[r2SCAN+D3(BJ)-ATM] CsCdClBr2 (space group P21/m, monoclinic): formation energy = -1.68 eV per atom
[r2SCAN] TiWB (space group Cmcm, orthorhombic): density of states within about 0.2 eV of the Fermi energy = 0.470 states/eV per atom, product of resistivity and electron mean free path, averaged over directions = 11.57 10⁻¹⁶ Ω m²